orthorhombic PbZn₂O₃ in Immm by r2SCAN meta-GGA -> volume 12.6 Å³ per atom